| Formula | Symmetry | System | Method | Remark | Result | measured |
|---|---|---|---|---|---|---|
| Ni3Al2 (100) surface | Fdd2 | film 6.3 angstroms in thickness | r²SCAN | doubtful: the cells may differ in a second way, such as a distortion that only some of them made, so their differences needn't come from the stated change | separation of the film's two opposite outermost atomic planes 4.462 Å; shortest interatomic distance 2.317 Å | - |
| Zr2PdZn2 | P4/mbm | neutral antisite Zr on the Zn sublattice, periodic cell with 30 atoms | r²SCAN | - | electronic DOS in a window of about ±0.4 eV centered on the Fermi energy 0.649 states/eV per atom | - |
| Ta5Ni4P4 | P-1 | - | HSE | - | electronic DOS in a window of about ±0.4 eV centered on the Fermi energy 0.258 states/eV per atom | - |
| FeTaO4 | C2/m | - | LAK | - | largest on-site spin moment 4.184 μ_B | FeTaO4 (P42/mnm): ordered moment = 2.96 μB (for Fe, 77 K) |
| PdIn2 | Fm-3m | - | HISS | - | calculated Eg 0.00 eV | - |
| MnFe4B2P | Fmmm | - | GGA-PBEsol | - | lattice constant a 7.650 Å; length of lattice vector b 7.653 Å; lattice parameter c 10.10 Å | - |
| LaCuNiGe2 | I-4m2 | - | PET-OMat-S (machine-learned potential) | - | bulk modulus B 99 GPa | - |
| Sr2Rh3Sn | R-3m | - | r²SCAN | - | electronic DOS in a window of about ±0.4 eV centered on the Fermi energy 0.575 states/eV per atom | - |
| RaAg2SnS4 (010) surface | I222 | film 10.8 angstroms in thickness | HSE12s | - | electron affinity (EA) 3.83 eV | - |
| Ga5AlN2As4 | Cm | C substituting for N (site 1 of 2), 1 in 6 | HSE | - | electronic DOS in a window of about ±0.4 eV centered on the Fermi energy 0.089 states/eV per atom | - |
| Fe6PtPdNi4 | P4mm | - | PET-OMat-S (machine-learned potential) | - | bulk modulus B 162 GPa | - |
| ordered K0.5Na0.5LiS | P4mm | Sr on the K site, 1/4 substitution | r²SCAN | - | substitution energy 0.71 eV | - |
| CaH2O2 | P-3m1 | neutral H-site vacancy, periodic cell with 45 atoms | MS0 | - | total spin magnetic moment of the cell 1 μ_B; largest on-site spin moment 0.723 μ_B | - |
| Pt3Cu | P4/mmm | (110) surface, 7.7 Å film | vdW-DF2 | - | electronic DOS in a window of about ±0.2 eV centered on the Fermi energy 1.249 states/eV per atom | - |
| half-Heusler TiPtGe | F-43m | Cr substituting for Ge, 1 in 8 | r²SCAN | - | total spin magnetic moment of the cell 2 μ_B; largest on-site spin moment 3.213 μ_B | - |
| Y2IrRh | P4/mmm | neutral antisite Y on the Ir sublattice, periodic cell with 32 atoms | r²SCAN | - | average outward displacement of the defect's nearest neighbors 0.038 Å; greatest distance moved by any host atom 0.162 Å | - |